First-principles data

Compound; Method; W_sep [J m-2]; Shortest film–substrate distance [Å]; Interface dipole potential [eV]
R-3 MgPSe₃(0001)/R-3m YOF(0001) junction; r²SCAN+rVV10; 0.35; 3.28; -0.31